crystal; symmetry; case; functional; remark; result
hydroxylated α-Al2O3(0001) surface with 15.3 bridging OH groups per nm²; -; "I atom (in HfI3; bonded to Hf; accepting 2 H bonds from O; one of 3 alike) of the adsorbed product of the step O-H* + HfI4 → O-HfI3* + HI, θ = 0.73 nm⁻²"; PBEsol ΔSCF on r2SCAN+rVV10 geometries; "its lab check passed, but had no case like this; the product may have lower forms"; core-level I 3d5/2 binding energy (from the vacuum level of the adsorbate-free surface, calibrated to one measured line) 623.33 eV
Ir; Fm-3m; jump of one solute Re atom into a neighboring Ir vacancy, 2.72 Å jump with fractional vector 0, 0.5, 0.5; RPBE; "not checked against measurements; not relaxed in its magnetic state"; energy barrier 3.18 eV
hexagonal wurtzite Al0.67Sc0.33N(0001) slab between the Ti-terminated (111) surfaces of two TiN electrodes shorted together; -; 8 cation planes thick, ordered alloy with zigzag chains of the rarer cation, rock-salt TiN strained to fit the film, abrupt single-domain model, with 1/3 N removed for each outermost cation at its top interface, polarized away from the top interface; r2SCAN+rVV10; "not checked against measurements; the electrode is strained by up to 5.6%"; "out-of-plane zero-field polarization of the structure in the film's middle (counted from the layered hexagonal structure) 113.3 μC/cm²; electric displacement field in the film's middle 117.3 μC/cm²; out-of-plane strain in the film's middle (relative to the bulk at the same in-plane lattice) 0.9 %"
gas-phase reaction [LuBr3]2 → 2 LuBr3; -; -; a collision-limit estimate on ωB97M-V//PBE0-D3(BJ); not checked against measurements; "log10 of an upper bound on the high-pressure rate constant in s⁻¹ (200 °C) -4.3; log10 of an upper bound on the high-pressure rate constant in s⁻¹ (300 °C) -0.2; log10 of an upper bound on the high-pressure rate constant in s⁻¹ (400 °C) 2.6"
Ge(001)-(2×1) with no spectator adsorbates around the reaction site; -; "reaction SiH2Cl* → SiH2* + Cl* (decomposition of an adsorbed fragment; the group's Cl moves to a surface Ge atom that is three or more bonds from its site, and its Si atom bonds to a surface Ge atom that is two bonds from its site) at the two atoms of one dimer (Ge-SiH2Cl and Sn-Cl), 2.56 nm² supercell"; transition-state theory on RPBE//r2SCAN+rVV10; "r2SCAN+rVV10 missed its lab check on barriers; a higher saddle may lie on the way; a lower path may exist; a state with two lone dangling bonds may have a lower, spin-polarized form; other bonds change too"; "log10 of the rate constant of crossing the barrier in s⁻¹ (300 °C) 0.6; log10 of the rate constant of crossing the barrier in s⁻¹ (400 °C) 2.3; log10 of the rate constant of crossing the barrier in s⁻¹ (500 °C) 3.6"
Li3Pb; Fm-3m; geometry optimized at the r²SCAN level; DFT (r2SCAN); -; product ρλ of resistivity and mean free path (constant mean free path) 12.8 ×10⁻¹⁶ Ω m²
C15 Bi2K; -; geometry optimized at the r²SCAN level; DFT (PBEsol); without dispersion, so weakly bound layers or chains may lie too far apart; product ρλ of resistivity and mean free path (constant mean free path) 14.7 ×10⁻¹⁶ Ω m²
a-In–Ga–Zn–O with cation ratio In:Ga:Zn = 1:3:6; -; "O atom (neighbours Ga at 1.85 Å (which has 4 O), Zn at 2.07 Å (5 O), In at 2.26 Å (5 O), Zn at 2.41 Å (4 O); 2.43 Å from the defect) at an O vacancy (charge +1; the missing O was bonded to 1 Ga and 2 Zn; nearest metals Zn at 1.6 Å, Ga at 1.8 Å, Zn at 2.4 Å, Zn at 2.6 Å and Ga at 2.8 Å)"; HSE06 on r2SCAN geometries; "a learned potential made the glass; this form is never the stable one in HSE06"; "net s spin on the atom (in its PAW sphere) 0.006 electrons; net p spin on the atom (in its PAW sphere) 0.075 electrons"
amorphous phase of InGaZnO4 (270 K/ps quench); -; O atom (bonded to 2 In and 1 Ga at 1.78 to 2.09 Å), no defects, quench #7; r2SCAN with semicore states; "such values missed their lab check; a learned potential made the glass"; quadrupole coupling C_Q of ¹⁷O 5.66 MHz
bare Rh(111) surface; -; O atom (bonded to H and C, and to Rh of the surface) of intact adsorbed iPrOH, θ = 1.01 nm⁻²; r2SCAN ΔSCF on r2SCAN+rVV10 geometries; -; core-level O 1s binding energy (from the Fermi level, calibrated to one measured line) 532.65 eV
SiO2(101) surface (α-cristobalite) bearing 4.9 OH/nm² as single silanols; -; "reaction O-WF5* + BEt3 → O-WEtF4* + BEt2F (ligand swap with a co-reactant; following O-H* + WF6 → O-WF5* + HF; the grafted W is bonded to one O of the surface), 1.63 nm² supercell"; r2SCAN+rVV10; not checked against measurements; "activation barrier (from the adsorbed state) 1.25 eV; transition-state energy (relative to the separated reactants) 0.66 eV; reverse barrier (from the adsorbed products) 1.01 eV; overall barrier (largest rise from any state to a later one, desorption included) 1.25 eV"
the gas-phase dissociation Sn(vinyl)4⁻ → Sn(vinyl)3⁻ + C2H3; -; -; ωB97M-V//ωB97X-D3(BJ); "not checked against measurements; the ion is at best metastable"; dissociation energy at 0 K 0.91 eV
Cu grown pseudomorphically on Al(110); -; -; RPBE; the same calculation in r2SCAN+rVV10 missed its lab check on wetting; "energy per atom to add monolayer 1 from the unstrained bulk metal (negative if it wets) -0.21 eV; change in surface energy from the first monolayer, against the bulk metal -0.29 J/m²; binding energy per atom of the first monolayer against free atoms (positive if bound) 3.25 eV; energy per atom to bury the first monolayer under the substrate's top layer 0.15 eV"
polar Pca2₁ ZrO2 containing Mg on 3.12% of cation sites together with compensating O-site vacancies on 1.56% of O sites; -; polar-phase (111) in-plane lattice, ε∥ = -1%, this phase in its lowest-energy epitaxial orientation, single quasirandom Zr31MgO63 supercell; r2SCAN+rVV10; not checked against measurements; energy relative to the polar Pca21 film 0.0 meV per formula unit
pristine Co(0001); -; "reaction Ru(EtCp)2 → Ru(EtCp)* + EtCp* (Ru(EtCp)2 = bis(ethylcyclopentadienyl)ruthenium) at a full inhibitor layer of acetic acid (bound by AcOH → C2H3O2* + ½ H2; 6.8 per nm²), surface cell area 1.47 nm²"; r2SCAN+rVV10; "not checked against measurements; a structure isn't fully relaxed; a surface atom is drawn up, over an unknown barrier; from a constrained structure, not a true saddle"; "transition-state energy (relative to the separated reactants) 4.88 eV; activation barrier (from the adsorbed state) 5.37 eV; shift of the transition-state energy by the inhibitor (inhibited less uninhibited surface, each at its best site) 5.49 eV"
indium monoarsenide (InAs); -; W_{In}; r2SCAN+rVV10; the spin is unsure; "unpaired electrons (charge +1) 2; local moment on the W atom (charge +1, in its PAW sphere) 1.52 μB"
(0001) surface of GaN, three quarters of its topmost gallium atoms capped by NH2 and the remainder by NH3, after exchanging 5.7 NH2 per square nanometer for fluorine; -; reaction NH2(surface) + 1/2 F2(g) → F(surface) + 1/2 N2(g) + H2(g), 1.05 nm² supercell; r2SCAN+rVV10; "not checked against measurements; the polar slab has an unscreened field"; mean reaction energy (from zero up to this coverage) -2.83 eV
NH3* + O* → NH2* + OH* over Mo(110) at an O precoverage of 8.0 per nm²; -; supercell area of 1.12 nm²; harmonic transition-state theory on r2SCAN+rVV10//rev-vdW-DF2; the same calculation in rev-vdW-DF2 missed its lab check on clean surfaces' barriers; "log10 of the forward rate constant in s⁻¹ (200 °C, per site at unit coverages) 2.8; log10 of the forward rate constant in s⁻¹ (300 °C, per site at unit coverages) 4.5; log10 of the forward rate constant in s⁻¹ (400 °C, per site at unit coverages) 5.7; log10 of the backward rate constant in s⁻¹ (300 °C, per site at unit coverages) 6.8"
Al/V co-doped tetragonal HfO2 (P42/nmc) with 3.12% Al and 3.12% V on the cation sites; -; fully relaxed, single Hf30AlVO64 SQS; DFT (r2SCAN); "not checked against measurements; the tetragonal cell is distorted, and is tetragonal only on average"; mean optical permittivity 4.75
wolfram (W); Im-3m; Mo on W's site at the top of the slip by 1/2[1-11] on (110); PBEsol on r2SCAN geometries; not checked against measurements; segregation energy (on the site nearest the fault plane, negative if bound) -0.036 eV
reaction CHClBrI(g) + e⁻ → CHClI⁺(g) + Br⁻(g) + e⁻; -; -; PBE0-D3(BJ)//ωB97X-D3(BJ); not checked against measurements; thermochemical threshold energy at 0 K 7.22 eV
Mn_Si substitutional defect at the (110) twin boundary of MnP-type NiSi; -; 1.47 solute atoms/nm²; DFT (PBEsol); not checked against measurements; segregation energy from the same sort of site in bulk NiSi (negative if bound) (most stable site) -0.81 eV
amorphous In-Ga-Zn oxide (In:Ga:Zn = 4:1:1); -; 12 Zn atoms, defect-free, quenched sample 3; LAK on r2SCAN geometries; "such values missed their lab check; a learned potential made the glass"; "mean size of the quadrupole coupling C_Q of ⁶⁷Zn (over all) 22.1 MHz; mean size of the quadrupole coupling C_Q of ⁶⁷Zn (over the 9 bonded to 4 O) 21.0 MHz; mean size of the quadrupole coupling C_Q of ⁶⁷Zn (over the 3 bonded to 5 O) 25.4 MHz"
the gas-phase reaction In(SiMe3)Cl2 → InCl2 + SiMe3; -; -; CCSD(T)//PBE0-D3(BJ); not checked against measurements; bond dissociation enthalpy at 298 K 276.2 kJ/mol